BaBiSe2F in P4/nmm, electrons
functional: HSE06+SOC
Seebeck coefficient α for a doping density of 1e+18/cm³ at 600 K: -428 μV/K
Seebeck coefficient α for a doping density of 1e+19/cm³ at 600 K: -325 μV/K
Seebeck coefficient α for a doping density of 1e+20/cm³ at 600 K: -134 μV/K
Seebeck coefficient α for a doping density of 1e+21/cm³ at 600 K: -42 μV/K

minium (Pb₃O₄), mobile electrons
functional: HSE06+SOC
Seebeck coefficient α for a doping density of 1e+18/cm³ at 600 K: -456 μV/K
Seebeck coefficient α for a doping density of 1e+19/cm³ at 600 K: -263 μV/K
Seebeck coefficient α for a doping density of 1e+20/cm³ at 600 K: -102 μV/K